Computed values

crystal & space group & theory & free-carrier plasma frequency [eV] & rms Fermi velocity ⟨v_F²⟩^(1/2) [×10⁵ m/s] & ρ0 × λ [×10⁻¹⁶ Ω m²] & ωp,min [eV] & plasma frequency along the direction where it is highest [eV] & product of bulk resistivity and mean free path (ρ0λ) along the optimal axis [×10⁻¹⁶ Ω m²] \\
\hline
Pd2Sr3P3 & Cmcm & r2SCAN & 2.46 & 4.08 & 38.2 & 1.11 & 3.65 & 19.4 \\
PtSrAs & P63/mmc & r2SCAN & 4.80 & 5.72 & 15.1 & 1.46 & 5.79 & 10.8 \\